Simulation summary

compound & space group & system & functional & result & lab value \\
\hline
InGa$_{2}$B$_{2}$P$_{5}$ & I-4m2, #119 & - & PBE0 & calculated E$_{gap}$ 1.9 eV & - \\
lithium niobate-type ZnGeO$_{3}$ & - & -2% biaxial strain in the (10-10) plane & PBE & direction-averaged hole mass m$_{h}$ (harmonic mean) 2.778 mₑ; strain energy per atom 9.129 meV atom⁻¹; average in-plane stress (σ$_{xx}$ + σ$_{yy}$)/2 (tensile > 0) -7.302 GPa & - \\
Cd$_{4}$SeTe$_{3}$ & I-42m, #121 & - & PBEsol & electron effective mass m* 0.05 mₑ & - \\
Ta$_{2}$O$_{5}$ & Pmm2, #25 & +1% uniaxial strain along [001] & r2SCAN & direction-averaged hole mass m$_{h}$ (harmonic mean) 1.829 mₑ; strain energy per atom 1.205 meV atom⁻¹; σ (uniaxial, tension positive) 3.226 GPa & - \\
HfWSiPd & Pmmm, #47 & - & PBE & transverse acoustic velocity v$_{T}$ in polycrystalline form 2.355 km/s; Debye temperature from elastic constants 311.2 K & - \\
TaVS$_{5}$ & P2/m, #10 & at 2 GPa & PBEsol & first-shell V bond distance (max.) 2.632 Å; volumetric change -3.819 % & - \\
In$_{3}$GaAs$_{2}$Sb$_{2}$ & R3m, #160 & - & PBE & cell volume per atom 31 Å3/atom & - \\
GdCo2Ge2 & I4/mmm & - & PBE & ρ 8.667 g/cm3; average distance from each atom to its closest neighbor 2.492 Å; unit-cell parameter a 3.978 Å; length of lattice vector c 10.18 Å; average distance from the Co site to its 4 nearest neighbors 2.339 Å & a = 3.996, c = 10.096 Å (CeAl2Ga2 type) \\
HfTi$_{2}$Si$_{2}$ & I4/mmm, #139 & +2.4% biaxial strain in the (110) plane & PBEsol & average DOS within approximately ±0.2 eV of the Fermi level 0.708 states/eV per atom & - \\
Si$_{3}$C$_{2}$Ge & P3m1, #156 & at 10 GPa & r2SCAN & cell volume per atom 12 Å3/atom & - \\
TlCu$_{4}$Se$_{3}$ & P4/mmm, #123 & -2% uniaxial strain along [001] & PBEsol & average DOS within approximately ±0.2 eV of the Fermi level 0.361 states/eV per atom; strain energy per atom 0.935 meV atom⁻¹; σ (uniaxial, tension positive) -0.700 GPa & - \\
YScAl$_{2}$O$_{6}$ & P-3m1, #164 & +2.4% biaxial strain in the (10-10) plane & PBEsol & strain energy per atom 11.27 meV atom⁻¹; average in-plane stress (σ$_{xx}$ + σ$_{yy}$)/2 (tensile > 0) 6.874 GPa & - \\
HfZrS$_{4}$ & Cmmm, #65 & at 4 GPa & PET-MAD-S 1.6 (machine-learned potential) & cell volume per atom 22 Å3/atom & - \\
ScIn$_{3}$N$_{4}$ & Cm, #8 & - & r2SCAN & ρ 6.024 g/cm3; average distance from each atom to its closest neighbor 2.135 Å; unit-cell parameter a 23.41 Å; unit cell dimension b 3.548 Å; length of lattice vector c 6.127 Å; conventional unit cell angle β 105.1 ° & - \\
Ti$_{2}$WCu$_{3}$ & P3m1, #156 & at 15 GPa & PBEsol & unit-cell parameter a 2.615 Å; length of lattice vector c 13.06 Å; ρ 10.10 g/cm3; average distance from each atom to its closest neighbor 2.570 Å; average distance from the W site to its 12 nearest neighbors 2.681 Å & - \\
Al3P2As & P3m1 & - & r2SCAN+D3(BJ) & static dielectric constant 10 & - \\